Simulation summary

crystal & symmetry & theory & remark & formation enthalpy [eV per atom] \\
\hline
ordered Ni$_{2}$BiSbAs$_{0.5}$P$_{1.5}$ & P1 & PBEsol & - & -0.2 \\
ordered Si$_{0.5}$Sn$_{0.5}$ & I2$_{1}$3 & PET-OMat-S (machine-learned potential) & - & 0.3 \\
HfTiTe4 & P2/m & optB88-vdW & - & -0.8 \\
NbIr$_{4}$Al$_{5}$ & P4/mmm & optB88-vdW & doubtful: it includes the strain energy of another functional's geometry & -0.8 \\
V$_{12}$Ir$_{3}$Rh & Fm$\bar{3}$ & MACE-MPA-0 (machine-learned potential) & - & -0.4 \\
ordered MgGe$_{0.5}$Si$_{0.5}$O$_{3}$ & P2$_{1}$/c & LDA & doubtful: it includes the strain energy of another functional's geometry & -2.8 \\
Ca$_{2}$SiTe$_{3}$Se & Amm2 & PET-OMat-S (machine-learned potential) & - & -0.9 \\
SrAg$_{2}$Bi$_{2}$ & P4/nmm & HSE06 & doubtful: it includes the strain energy of another functional's geometry & -0.4 \\